Simulation summary

With GW (G0W0@r2SCAN), we obtain for GaAlPAs (Pmm2) (ε_biax = +2.25% in the (100) plane) a calculated Eg of 1.79 eV. Calculations on MgHgS2 (Cm) (ε_biax = -1% in the (001) plane) with r2SCAN yield a mean atomic volume of 24.1 A^3/atom.